Computed values

Calculations on monoclinic Hf₃Ba₂O₈ [C2/m] with DFT (PBEsol) (remark: doubtful) yield a hole effective mass (harmonic mean over directions) of 2.624 m0. Calculations on orthorhombic Sn₂Pb₂Se₃Te [Amm2] with rMGGAC yield a hole effective mass (harmonic mean over directions) of 0.115 m0. With DFT-LDA, we obtain for triclinic Au₂SnF₈ [P1̄] (remark: doubtful) a hole effective mass (harmonic mean over directions) of 5.801 m0. With DFT (PBEsol), we obtain for Ga2AlP2Sb [Cm] (remark: doubtful) a hole effective mass (harmonic mean over directions) of 0.183 m0. With DFT (PBEsol), we obtain for Rb2CaH4 [I4/mmm] a hole effective mass (harmonic mean over directions) of 1.360 m0. With r2SCAN meta-GGA, we obtain for monoclinic Zn₈Mg₂Se₂TeS₇ [Pm] a hole effective mass (harmonic mean over directions) of 0.404 m0 and an enthalpy of mixing ΔH_mix from the R3m end members MgZn₄SeTe₄ and MgZn₄SeS₄ of 10.57 meV per atom. Calculations on a 2D slab of orthorhombic CaO₄Cl₂ [Ccce] (2-layer slab) with r2SCAN+D3(BJ) (remark: doubtful) yield a hole effective mass (harmonic mean over directions) of 5.313 m0. Calculations on tetragonal AlInSrTe₄ [P4/nbm] with r2SCAN+rVV10 yield a hole effective mass (harmonic mean over directions) of 0.582 m0.